Simulation summary

## Ca3N4 (space group C2/m)
r2SCAN meta-GGA results
volume: 15 Å³ per atom

## AcFePtO6 (space group P312)
r2SCAN+U results
sizes of spin moments (with spin-orbit coupling, Fe): 2.84 μB

## Sb₃Te (space group #25)
r2SCAN+rVV10 results
states at the Fermi level per eV per atom of its element (Sb 5s): 0.046
states at the Fermi level per eV per atom of its element (Sb 5p): 0.50
states at the Fermi level per eV per atom of its element (Te 5s): 0.064
states at the Fermi level per eV per atom of its element (Te 5p): 0.27

## BaIrV₂O₈ (space group #147)
HSE06 hybrid DFT results
calculated least direct gap: 1.27 eV

## Ca₂Cu₇Ga₃ (space group #10)
r2SCAN meta-GGA results
permittivity at 633 nm (ε1): -11
permittivity at 633 nm (ε2): 7.5

## CrFeAs₄ (space group #10)
r2SCAN meta-GGA results
elastic constant (C44): 58.1 GPa
elastic constant (C55): 108 GPa
elastic constant (C66): 108 GPa
elastic constant (C15): -7.5 GPa
elastic constant (C25): -7.4 GPa
elastic constant (C35): 16.4 GPa

## FeGe₂F₆ (space group #15)
HSE06 hybrid DFT results
calculated least direct gap: 1.94 eV

## Li₇IrO₆ (space group #146)
r2SCAN meta-GGA results
mean electron effective mass: 31.00 electron masses

## K₂AgVCl₆ (space group #87)
r2SCAN+U+rVV10 results
hole mass (in the ab plane): 6.9 m_e
hole mass (along c): 4.3 m_e

## KPbP (space group #186)
r2SCAN+rVV10 results
field gradient Vzz (P): -3.54 ×10²¹ V/m²
field gradient's asymmetry (P): 0.00

## BaMg6 (space group Pnma)
r2SCAN meta-GGA results
field gradient Vzz (Ba): 3.04 ×10²¹ V/m²
field gradient's asymmetry (Ba): 0.96
quadrupole coupling size (Ba): 17.4 MHz
highest NQR line (Ba): 9.92 MHz

## Pd₈AuGa₂ (space group #12)
r2SCAN meta-GGA results
field gradient Vzz (Ga): 3.46 ×10²¹ V/m²
field gradient's asymmetry (Ga): 0.79
quadrupole coupling size (Ga): 14.3 MHz
highest NQR line (Ga): 7.86 MHz

## Cs₂KYBr₆ (space group #14)
r2SCAN+rVV10 results
field gradient Vzz (Cs): 2.52 ×10²¹ V/m²
field gradient's asymmetry (Cs): 0.89
quadrupole coupling size (Cs): 0.209 MHz
highest NQR line (Cs): 0.041 MHz
field gradient Vzz (K): -0.30 ×10²¹ V/m²
field gradient's asymmetry (K): 0.57

## LaAu₂Si₂ (space group #139)
r2SCAN meta-GGA results
interband ε2 (0.5 eV): 13
interband ε2 (0.75 eV): 23
interband ε2 (1 eV): 27
interband ε2 (1.25 eV): 22
interband ε2 (1.5 eV): 17
interband ε2 (2 eV): 19

## ZnMn3F8 (space group C222)
r2SCAN+U results
energy above hull: 82 meV/atom
density: 3.63 g/cm³

## TiNbB₄ (space group #191)
r2SCAN meta-GGA results
permittivity at 633 nm (ε1): -5.6
permittivity at 633 nm (ε2): 16

## Mg₃Ti₂Al₁₈ (space group #227)
r2SCAN meta-GGA results
interband ε2 (0.5 eV): 139
interband ε2 (0.75 eV): 91
interband ε2 (1 eV): 96
interband ε2 (1.25 eV): 73
interband ε2 (1.5 eV): 53
interband ε2 (2 eV): 33

## Ba₂HOI (space group #12)
r2SCAN+rVV10 results
energy above hull: 4 meV/atom
cohesive energy: 4.24 eV/atom
density: 4.95 g/cm³
formation energy with spin-orbit coupling: -2.019 eV/atom

## Y8CN3S3 (space group R-3m)
r2SCAN meta-GGA results
nearest neighbours (Y–N): 2.46 Å
nearest neighbours (Y–C): 2.49 Å
nearest neighbours (Y–S): 2.75 Å

## Tb2ZrS5 (space group Pnma)
r2SCAN meta-GGA results
mean Bader charge (Tb): 1.96 e
mean Bader charge (Zr): 2.19 e
mean Bader charge (S): -1.22 e

## Gd₂SiO₅ (space group #15)
r2SCAN meta-GGA results
electrons per atom (filled shells, Gd 5d): 1.1
band centre from the valence band top (filled shells, Gd 5d): -2.41 eV
electrons per atom (filled shells, Gd 4f): 7.1
band centre from the valence band top (filled shells, Gd 4f): -2.02 eV
electrons per atom (filled shells, Si 3p): 0.9
band centre from the valence band top (filled shells, Si 3p): -3.86 eV

## K₃Na₂PuO₆ (space group #12)
r2SCAN meta-GGA results
electron mass (along a): 8.5 m_e
electron mass (along b): 9.0 m_e
electron mass (normal to the ab plane): 41 m_e

## Ag₂Au₈In₃ (space group #12)
r2SCAN meta-GGA results
plasma frequency: 6.75 eV
rms Fermi velocity: 10.6 ×10⁵ m/s
resistivity times mean free path: 11.8 ×10⁻¹⁶ Ω m²
lowest plasma frequency: 6.24 eV
highest plasma frequency: 7.39 eV
resistivity times mean free path along best axis: 10.5 ×10⁻¹⁶ Ω m²

## ordered Hg₀.₅Zn₀.₅Te (space group #115)
r2SCAN+rVV10 results
mean Bader basin volume (Hg): 29.1 Å³
mean Bader basin volume (Zn): 17.3 Å³
mean Bader basin volume (Te): 39.3 Å³